Calculated properties

HSE06 gives a complex of the hydrogen interstitial and niobium replacing titanium (H$_\text{i}$–Nb$_\text{Ti}$) in rutile titanium dioxide in P4$_2$/mnm (remark: sensitive to the host's soft mode; shallow levels aren't counted) a max. stable charge state of 2 e and a lower limit of the stable charge-state range of 0 e.

r²SCAN predicts that dilute strontium replacing vanadium (Sr$_\text{V}$) in V$_8$C$_7$ in P4$_3$32 (remark: with a chemical potential of -1.21 eV for the replaced atom) has a solution enthalpy referenced to the pure solute element of 5.45 eV.

r2SCAN with HSE06 band edges predicts that tungsten replacing tantalum (WTa) in Li$_2$TaNbO$_6$ in R3 (remark: further charges may be stable) has a trap level E$_t$ − E$_v$ (1+/0) of 4.17 eV and a trap depth E$_c$ − E$_t$ (1+/0) of 0.93 eV.

r2SCAN+rVV10 gives chalcopyrite ZnGeSb$_2$(0 0 1) (a half-occupied layer of Sb termination above ZnGe) a γ$_{surf}$ of 0.77 J m-2.

r²SCAN predicts that Na$_3$NbS$_4$(1 0 0) in Fdd2 (S termination above a half-occupied layer of S and S and, on the other side, a half-occupied layer of S termination above S, S, NaS, Na, NaNb, NaNb, Na, NaS, S, S, S, 2 S, S, Na, Nb, Na$_4$S$_2$, Nb, Na, S, 2 S, S, S, S, NaS, Na, NaNb, NaNb, Na, NaS, S, S, S, 2 S and S) has a surface energy averaged over both terminations of 0.30 J m-2, an offset of occupied surface levels above the VB edge of 0.36 eV and a mean tensile surface stress averaged over in-plane directions of 0.1 N/m.

r2SCAN+U predicts that the random-alloy phase of Ni$_{0.667}$Co$_{2.333}$V$_2$O$_8$ in Cmce has a mean magnitude of m$_s$(Co) inside atomic spheres of 2.58 Bohr magnetons, a mean magnitude of m$_s$(Ni) inside atomic spheres of 1.68 Bohr magnetons and a mean magnitude of m$_s$(V) inside atomic spheres of 0.10 Bohr magnetons.

HSE06 gives oxygen replacing tellurium (OTe) in wurtzite beryllium telluride a trap level E$_t$ − E$_v$ (0/2−) of 1.72 eV and a trap depth E$_c$ − E$_t$ (0/2−) of 1.20 eV.

r2SCAN+rVV10 predicts that the (001) surface of C8HN4O2Rb in P21/c (ending in N over C, from the bulk band edges) has an IP of 6.70 eV.

r²SCAN predicts that orthorhombic silver aluminate(0 1 0) (O termination above AgAl) has a γ$_{surf}$ of 1.59 J m-2.

r2SCAN with HSE06 band edges gives phosphorus replacing sulfur (PS) in orthorhombic Ag$_8$GeS$_6$ (site 4a at 0.12 0.27 -0.01, in the growth that favours it most) an E$_{form}$ (E$_F$ at midgap) of 0.95 eV.

r2SCAN with HSE06 band edges predicts that lanthanum replacing strontium (LaSr) in melilite-type strontium zinc silicate (in the growth that favours it most) (remark: further charges may be stable) has a formation energy at the VBM for charge state +1 of -3.34 eV.

RPA+ on HSE06's orbitals predicts that sodium hopping between interstitial positions in tin dioxide (SnO$_2$) (rutile, charge state +1) (remark: this method missed its lab check) has an energy barrier to migration along [0 0 1] of 0.25 eV.